DFT results

| Compound | System | Method | Remark | Result |
|---|---|---|---|---|
| non-crystalline In–Ga–Zn oxide with [In]:[Ga]:[Zn] = 2:1:2 | Zn atom (bonded to 5 O; 3.86 Å from the defect) at an O vacancy holding one H (charge -1; as H on metal; the missing O was bonded to 1 In, 1 Ga and 1 Zn; nearest metals Ga at 1.8 Å, Zn at 1.9 Å, Zn at 2.5 Å, In at 2.7 Å and Ga at 3.6 Å) | r2SCAN | such values missed their lab check; a learned potential made the glass; it may ionize in a larger cell; metals trap two of the electrons, and in HSE06 such forms are almost never as stable as charge +1; the sign means little, as η is near 1 | ⁶⁷Zn quadrupole coupling C_Q (eQV_zz/h) 8.9 MHz; EFG tensor asymmetry 0.96 |
| amorphous indium zinc oxide with an atomic In:Zn ratio of 1:2 | Zn atom (bonded to 5 O; to 4 O without the defect; 3.16 Å from the defect) at interstitial H (charge -1; as a hydroxyl; nearest metals Zn at 2.5 Å, In at 2.8 Å, Zn at 2.9 Å, Zn at 3.1 Å and In at 3.1 Å) | HSE06 on r²SCAN geometries | such values missed their lab check; a learned potential made the glass; it may ionize in a larger cell; metals trap two of the electrons, and in HSE06 such forms are almost never as stable as charge +1 | ⁶⁷Zn quadrupole coupling C_Q (eQV_zz/h) -30.5 MHz |
| amorphous gallium zinc oxide with an atomic Ga:Zn ratio of 1:2 | Zn atom (bonded to 4 O; 3.80 Å from the defect) at an O vacancy (charge +2; the missing O was bonded to 1 Ga and 2 Zn; nearest metals Zn at 2.0 Å, Ga at 2.0 Å, Zn at 2.2 Å, Ga at 3.2 Å and Zn at 3.2 Å) | LAK on r²SCAN geometries | such values missed their lab check; a learned potential made the glass; includes a lasting rearrangement of the glass | ⁶⁷Zn quadrupole coupling C_Q (eQV_zz/h) 32.0 MHz |
| amorphous Ga-Zn oxide (Ga:Zn = 1:5) | Zn atom (bonded to 4 O; 3.16 Å from the defect) at an O vacancy (charge 0; the missing O was bonded to 5 Zn; nearest metals Zn at 1.9 Å, Zn at 2.0 Å, Zn at 2.1 Å, Zn at 2.4 Å and Zn at 2.6 Å) | r2SCAN | such values missed their lab check; a learned potential made the glass | ⁶⁷Zn quadrupole coupling C_Q (eQV_zz/h) 34.9 MHz; EFG tensor asymmetry 0.17 |
| amorphous In-Zn oxide (In:Zn = 1:1) | Zn atom (bonded to 4 O; 3.60 Å from the defect) at interstitial H (charge +1; as a hydroxyl; nearest metals Zn at 2.3 Å, Zn at 2.3 Å, Zn at 2.6 Å, Zn at 2.9 Å and In at 3.0 Å) | HSE06 on r²SCAN geometries | such values missed their lab check; a learned potential made the glass | ⁶⁷Zn quadrupole coupling C_Q (eQV_zz/h) 27.1 MHz |
| amorphous gallium zinc oxide with an atomic Ga:Zn ratio of 1:1 | Zn atom (bonded to 5 O; 3.57 Å from the defect) at an O vacancy holding one H (charge -1; as H on metal; the missing O was bonded to 1 Ga and 2 Zn; nearest metals Zn at 1.5 Å, Zn at 2.1 Å, Ga at 2.7 Å, Ga at 2.9 Å and Ga at 3.4 Å) | LAK on r²SCAN geometries | such values missed their lab check; a learned potential made the glass; metals trap two of the electrons | ⁶⁷Zn quadrupole coupling C_Q (eQV_zz/h) -14.5 MHz |
| amorphous In-Zn oxide (In:Zn = 1:5) | Zn atom (bonded to 4 O; 2.61 Å from the defect) at an O vacancy holding two H (charge +2; as one H on metal and a hydroxyl; the missing O was bonded to 2 In and 2 Zn; nearest metals Zn at 1.8 Å, In at 2.4 Å, In at 2.4 Å, Zn at 2.8 Å and Zn at 3.6 Å) | LAK on r²SCAN geometries | such values missed their lab check; a learned potential made the glass | ⁶⁷Zn quadrupole coupling C_Q (eQV_zz/h) -22.6 MHz |
| non-crystalline In–Ga–Zn oxide with [In]:[Ga]:[Zn] = 1:3:6 | Zn atom (bonded to 4 O; 2.74 Å from the defect) at an O vacancy holding two H (charge +2; as one H on metal and a hydroxyl; the missing O was bonded to 2 Ga and 1 Zn; nearest metals Ga at 1.8 Å, Ga at 1.9 Å, Zn at 2.6 Å, Zn at 3.2 Å and Ga at 3.4 Å) | HSE06 on r²SCAN geometries | such values missed their lab check; a learned potential made the glass | ⁶⁷Zn quadrupole coupling C_Q (eQV_zz/h) 18.9 MHz |
| amorphous In-Ga-Zn oxide (In:Ga:Zn = 2:1:3) | Zn atom (bonded to 4 O; 2.79 Å from the defect) at an O vacancy holding one H (charge -1; as H on metal; the missing O was bonded to 3 In and 1 Zn; nearest metals In at 2.0 Å, Zn at 2.4 Å, In at 2.4 Å, In at 2.5 Å and Zn at 2.9 Å) | r2SCAN | such values missed their lab check; a learned potential made the glass; metals trap two of the electrons, and in HSE06 such forms are almost never as stable as charge +1; includes a lasting rearrangement of the glass | ⁶⁷Zn quadrupole coupling C_Q (eQV_zz/h) 23.9 MHz; EFG tensor asymmetry 0.27 |
| a-InGaZnO$_{4}$ (low density, 5.24 g/cc) | Zn atom (bonded to 4 O; 2.46 Å from the defect) at an O vacancy with one H 4.2 Å away (charge -1; as H on metal; the missing O was bonded to 2 In and 1 Zn; the metals nearest to the vacant site are In at 1.6 Å, In at 1.8 Å, Zn at 2.2 Å, Zn at 2.6 Å and In at 3.4 Å) | r2SCAN | such values missed their lab check; a learned potential made the glass; metals trap two of the electrons, and in HSE06 such forms are almost never as stable as charge +1 | ⁶⁷Zn quadrupole coupling C_Q (eQV_zz/h) 20.2 MHz; EFG tensor asymmetry 0.74 |
| amorphous indium zinc oxide with an atomic In:Zn ratio of 2:1 | Zn atom (bonded to 4 O at 1.94 to 2.09 Å), undefected host, quenched structure no. 6 | LAK on r²SCAN geometries | such values missed their lab check; a learned potential made the glass | ⁶⁷Zn quadrupole coupling C_Q (eQV_zz/h) -22.0 MHz |
| non-crystalline In–Ga–Zn oxide with [In]:[Ga]:[Zn] = 3:2:1 | Zn atom (bonded to 6 O; to 5 O without the defect; 2.61 Å from the defect) at interstitial H (charge -1; as a hydroxyl; nearest metals Zn at 2.4 Å, Zn at 2.6 Å, Ga at 2.7 Å, In at 2.7 Å and In at 3.0 Å) | r2SCAN | such values missed their lab check; a learned potential made the glass; metals trap two of the electrons, and in HSE06 such forms are almost never as stable as charge +1; includes a lasting rearrangement of the glass | ⁶⁷Zn quadrupole coupling C_Q (eQV_zz/h) -5.0 MHz; EFG tensor asymmetry 0.86 |
| amorphous In-Zn oxide (In:Zn = 1:3) | Zn atom (bonded to 4 O; 3.14 Å from the defect) at an O vacancy with one H 3.4 Å away (charge -1; as H on metal; the missing O was bonded to 4 Zn; the metals nearest to the vacant site are In at 1.8 Å, Zn at 1.9 Å, Zn at 1.9 Å, Zn at 2.7 Å and Zn at 3.1 Å) | LAK on r²SCAN geometries | such values missed their lab check; a learned potential made the glass; it may ionize in a larger cell; metals trap two of the electrons, and in HSE06 such forms are almost never as stable as charge +1 | ⁶⁷Zn quadrupole coupling C_Q (eQV_zz/h) 10.5 MHz |
| non-crystalline In–Ga–Zn oxide with [In]:[Ga]:[Zn] = 1:3:2 | Zn atom (bonded to 4 O at 1.93 to 2.15 Å), undefected host, quenched structure no. 6 | LAK on r²SCAN geometries | such values missed their lab check; a learned potential made the glass | ⁶⁷Zn quadrupole coupling C_Q (eQV_zz/h) -28.0 MHz |
| amorphous gallium zinc oxide with an atomic Ga:Zn ratio of 2:1 | Zn atom (bonded to 4 O; 3.57 Å from the defect) at an O vacancy holding one H (charge -1; as H on metal; the missing O was bonded to 3 Ga; nearest metals Ga at 1.5 Å, Ga at 1.7 Å, Ga at 2.1 Å, Zn at 3.6 Å and Ga at 3.6 Å) | r2SCAN | such values missed their lab check; a learned potential made the glass; metals trap two of the electrons | ⁶⁷Zn quadrupole coupling C_Q (eQV_zz/h) 17.1 MHz; EFG tensor asymmetry 0.43 |